DFT-LDA run on CaGa2As2O7 (R32) (remark: doubtful) finished: reciprocal of the direction-averaged inverse hole effective mass = 2.664 m_e
r2SCAN+SOC run on Mg4K2Cs2Sb3As (No. 107) finished: reciprocal of the direction-averaged inverse hole effective mass = 0.512 m_e, formation energy referenced to the P4mm phases of CsKMg2Sb2 and CsKMg2As2 = 10.80 meV/atom
DFT-LDA run on Zn3CdMgO5 (No. 44) finished: reciprocal of the direction-averaged inverse hole effective mass = 0.545 m_e
DFT (PBEsol) run on La2GeTiO6 (R-3) (remark: doubtful) finished: reciprocal of the direction-averaged inverse hole effective mass = 0.573 m_e
OFR2 run on Tl2HgCl2 (No. 139) finished: reciprocal of the direction-averaged inverse hole effective mass = 1.975 m_e
N12 run on Ac2ZnO4 (No. 139) finished: reciprocal of the direction-averaged inverse hole effective mass = 0.738 m_e, Hill-averaged shear modulus G_H = 67.17 GPa, VRH-averaged elastic modulus E = 174.6 GPa, single-crystal elastic constant C11 = 244.5 GPa, single-crystal elastic constant C12 = 88.38 GPa
DFT (r2SCAN) run on Zn3BeS4 (No. 121) finished: reciprocal of the direction-averaged inverse hole effective mass = 0.449 m_e, ΔE (vs. P-43m phase) = -8.23 meV/atom
TPSS run on beta-SrCN2 (R-3m), at 6 GPa finished: reciprocal of the direction-averaged inverse hole effective mass = 0.828 m_e
r2SCAN+D3(BJ) run on Sc3InSeTe5 (No. 160) finished: reciprocal of the direction-averaged inverse hole effective mass = 0.296 m_e
DFT (PBEsol) run on Rb3TaTeSePo2 (Cm) finished: reciprocal of the direction-averaged inverse hole effective mass = 0.703 m_e, highest phonon frequency at q = 0 for the cell used in the calculation = 279.4 1/cm, formation energy referenced to the Fmm2 phases of Rb3TaSe2Po2 and Rb3TaTe2Po2 = -2.249 meV/atom
DFT (r2SCAN) run on AgCuLiCsBr4 (No. 5) finished: reciprocal of the direction-averaged inverse hole effective mass = 1.237 m_e, highest phonon frequency at q = 0 for the cell used in the calculation = 305.4 1/cm, formation energy referenced to the I222 phases of CsLiCu2Br4 and CsLiAg2Br4 = 2.047 meV/atom
MVS run on NbRhGe (F-43m) finished: reciprocal of the direction-averaged inverse hole effective mass = 0.433 m_e
MGGAC run on Al2Mg2S2Se3 (No. 164) finished: reciprocal of the direction-averaged inverse hole effective mass = 0.656 m_e
HISS+SOC run on Ga2AuAgSe4 (No. 82) finished: reciprocal of the direction-averaged inverse hole effective mass = 0.251 m_e
DFT (r2SCAN) run on Al3P2Bi (No. 115) finished: reciprocal of the direction-averaged inverse hole effective mass = 0.313 m_e
TASK run on CsHI2 (No. 15) finished: reciprocal of the direction-averaged inverse hole effective mass = 1.185 m_e
DFT (PBEsol) run on Mg3Sr2O5 (No. 71) (remark: doubtful) finished: reciprocal of the direction-averaged inverse hole effective mass = 0.798 m_e
AM05 run on Al3GaSbAs3 (No. 160) finished: reciprocal of the direction-averaged inverse hole effective mass = 0.175 m_e
DFT (PBEsol) run on Mg2BaO3 (No. 164) (remark: doubtful: two programs disagree under PBEsol) finished: reciprocal of the direction-averaged inverse hole effective mass = 0.861 m_e
DFT-LDA run on Sc2Mg3O6 (No. 160) finished: reciprocal of the direction-averaged inverse hole effective mass = 1.307 m_e
DFT (PBEsol) run on Zn3Be3S2Se4 (No. 8) finished: reciprocal of the direction-averaged inverse hole effective mass = 0.448 m_e, Hill-averaged shear modulus G_H = 39.13 GPa, VRH-averaged elastic modulus E = 99.99 GPa, Poisson's ratio (Voigt–Reuss–Hill average) = 0.278, longitudinal sound velocity v_l (polycrystalline) = 5.310 km/s
r2SCAN+D3(BJ)-ATM run on AuRhF4 (Cmmm) (remark: doubtful) finished: reciprocal of the direction-averaged inverse hole effective mass = 2.179 m_e
N12 run on PbAuNaTe2 (No. 13) finished: reciprocal of the direction-averaged inverse hole effective mass = 0.486 m_e
DFT (PBEsol) run on LiNa2AsSe4 (No. 82) finished: reciprocal of the direction-averaged inverse hole effective mass = 0.896 m_e